First-principles data

Crystal, Symmetry, Case, Theory, Highest spin moment of any atom [μ_B], Strain-induced change in total energy [meV/atom], Uniaxial stress σ (positive in tension) [GPa]
Cr₂VAs₂I₂, C2/m, "+2.4% [001] uniaxial strain, lateral dimensions fixed", GGA-PBEsol, 2.961, 1.788, 1.140